SG4 gives a tin substitutional on gallium (SnGa) in Bi4GaIn3 (space group P-43m, No. 215) (1 of 4 replaced) a N(E) within ~0.4 eV of EF of 0.469 states/eV per atom. hybrid DFT (HSE06) predicts that HfNi2Si2 (space group P4/nmm, No. 129) has a N(E) within ~0.4 eV of EF of 0.332 states/eV per atom. BEEF-vdW predicts that a gallium substitutional on germanium (GaGe) (9-fold site) in Ge5SiTa10 (space group I422, No. 97) (x_Ga = 5%) has a N(E) within ~0.4 eV of EF of 0.380 states/eV per atom. DFT (r2SCAN) gives a rhodium substitutional on cobalt (RhCo) in CaCo2PSi (space group I4mm, No. 107) (1 of 10 replaced) a N(E) within ~0.4 eV of EF of 0.551 states/eV per atom. DFT (r2SCAN) gives a neutral ruthenium vacancy (VRu) (site 2 of 3) in CoRu3Si4Y2 (space group P-4m2, No. 115) (supercell of 30 atoms) a N(E) within ~0.4 eV of EF of 0.451 states/eV per atom. DFT (LDA) gives Nb substituting for Ta in TaWMoCo9 (space group R3m) (1 in 4) a N(E) within ~0.4 eV of EF of 0.953 states/eV per atom. DFT (PBEsol) predicts that a neutral hydrogen interstitial (H_i) in Au3Ba2Cu (space group Fmmm, No. 69) (supercell of 36 atoms) has a N(E) within ~0.4 eV of EF of 0.380 states/eV per atom. DFT (r2SCAN) gives Al5Cr2V2 (space group Immm, No. 71) (remark: doubtful) a N(E) within ~0.4 eV of EF of 0.494 states/eV per atom, a spin polarization near the Fermi level of -15.75 %, a highest Gamma-point phonon wavenumber of the calculated cell of 343.3 cm⁻¹ and a largest single-site spin moment (m_max) of 3.214 μB.